Calculated properties

Crystal  System  Theory  Remark  Reaction energy with each species adsorbed separately [eV]
the reaction Ni(tmeda)Cl2* → NiCl2* + tmeda* on Ni/Si-terminated NiSi(111)  tmeda: tetramethylethylenediamine  r2SCAN+rVV10//rev-vdW-DF2  this method puts whole depositions too far uphill; may be bound too weakly, as this method favours another spin  -1.36